Crystal & Symmetry & Case & Method & Remark & Volume per atom [Å3/atom] \\
\hline
Hf$_{4}$RhAu & No. 123 & - & HSEsol & - & 19.1 \\
Rb$_{2}$ZnSe$_{2}$ & No. 72 & - & r2SCAN0+SOC & - & 32.1 \\
SnGeBi$_{2}$S$_{5}$ & No. 160 & - & r2SCAN+rVV10 & - & 25.0 \\
3R-niobium disulfide & No. 160 & - & HSE06+D3(BJ) & - & 18.1 \\
Li$_{2}$SnBr$_{6}$ & No. 148 & at 4 gigapascals & vdW-DF3-opt1 & - & 22.6 \\
InGa2AlAs4 & Cm & - & PET-OMAD-S (machine-learned potential) & - & 24.1 \\
TaMn$_{2}$Ga & No. 123 & - & MS0 & doubtful: it relaxed to a cell whose proportions differ from the given one's by over 8% & 13.2 \\
ordered Mg$_{0.25}$Hg$_{0.75}$S & No. 215 & - & GGA-PBEsol & - & 24.6 \\
ZrSSe & P63mc & - & r2SCAN+D3(BJ) & - & 24.4 \\
Pt$_{3}$Hg$_{2}$ & No. 164 & - & GGA-PBEsol & - & 16.8 \\
In$_{2}$Al$_{5}$As$_{6}$Sb & No. 160 & (0001) in-plane biaxial strain of -2.25% & r2SCAN+D3(BJ) & - & 24.1 \\
Co4AlInGaGe & Pmm2 & - & r2SCAN+rVV10 & - & 12.4 \\
RhCu & Amm2 & - & r²SCAN & - & 12.8 \\
GaBiSSe3 & P1 & - & GGA-PBEsol & - & 29.7 \\
InGa$_{3}$BSb$_{5}$ & No. 160 & - & r2SCAN+SOC & - & 27.9 \\
SrCa$_{2}$PbTeSe$_{3}$ & No. 6 & - & DFT-LDA & - & 27.9 \\
LaCuAl$_{3}$ & No. 107 & - & HSE & - & 19.7 \\
RbAuC$_{2}$ & No. 123 & - & r²SCAN & - & 26.2 \\
SrSbBiO$_{6}$ & No. 149 & +1.5% [11$\bar{2}$0] uniaxial strain & OFR2 & - & 15.3 \\
WRh$_{2}$Al & No. 123 & - & PET-MAD-S 1.6 (machine-learned potential) & - & 13.9 \\
ordered Mg$_{0.25}$Zn$_{0.5}$Cd$_{0.25}$S$_{0.5}$Se$_{0.5}$ & No. 6 & - & HSE & - & 23.6 \\
AlBN$_{2}$ & No. 8 & (100) in-plane biaxial strain of +0.5% & r2SCAN+rVV10 & - & 9.0 \\
CuAu$_{2}$In & No. 123 & - & r²SCAN & - & 17.0 \\
Nb$_{2}$W & No. 139 & - & GGA-PBEsol & - & 16.8 \\